Computed values

Formula  Symmetry  Method  Remark  Energy of mixing from Sc5Sb4Se and Sc5As4Se in the I4/m structure [meV/atom]
Sc<sub>10</sub>SbAs<sub>7</sub>Se<sub>2</sub>  Pm  BEEF-vdW  doubtful: it includes the strain energy of another functional's geometry  12.42